DFT results

Q: What does r²SCAN+rVV10 give for an interstitial Fe atom in GaAlSb2 [P-4m2] (ordered alloy)?
A: The distance from the Fe atom to its nearest neighbour, Ga (charge +1) is 2.62 Å.

Q: What does r²SCAN+rVV10 give for a free-standing (100) film of 3 cation layers cut from polar orthorhombic (Pca21) Hf0.5Zr0.5O2 (polar axis c, Hf and Zr in alternate planes, bare) (remark: not checked against measurements; it may have no barrier to the lower form; only metastable)?
A: The surface stress along the cell's 5.04 Å edge (positive if tensile) is -0.78 N/m, the surface stress perpendicular to the cell's 5.04 Å edge (positive if tensile) is 0.04 N/m and the magnitude of the shear surface stress along the cell's 5.04 Å edge is 4.06 N/m.